[TASK on r2SCAN geometries] GaSb (F-43m) with Si on 3.12% of the Ga sites (5.5×10²⁰ cm⁻³), periodic array of neutral dopants, at the undoped r2SCAN+rVV10 lattice, no spin-orbit coupling (remark: not checked against measurements): doped-to-undoped band velocity ratio at the Fermi surface, corrected for supercell band folding = 0.98, spectral weight of the unfolded band at the Fermi surface = 85 %, fraction of the band's weight on silicon at the Fermi surface = 5.0 %, percentage contribution of the replaced atom to the undoped band at the Fermi level = 1.5 %
[HISS] GaN, F–S defect pair (F_N–S_N), total magnetic moment 0 μB for q = +3 and 1 μB for q = +2, metastable configuration at q = +3 (remark: one charge is never the lowest (negative U); the pair isn't bound at some charges; such values missed their lab check): lattice relaxation energy in charge state +3, starting from the relaxed structure of charge state +2 = 1.62 eV
[PBEsol on HSE06 geometries] monoclinic ZrO2 in P21/c, Ru dopant on a Zr site, charge +1, spin 3/2, about C1 symmetry, nucleus: Ru with 6 O at 1.87 to 2.06 Å, part of the defect and with the most spin: net spin within the atom's Voronoi cell = 1.914 electrons
[PBEsol on rescaled r2SCAN geometries] PtAl2 in Fm-3m, sulfur trapped by the platinum vacancy, S coordination: 8 Al, incl. E_f(V_Pt) vs. elemental Pt, S source: H2S, H2 released (remark: not checked against measurements): E_sol (no ZPE) = 1.22 eV, solution energy including r2SCAN zero-point energy = 1.11 eV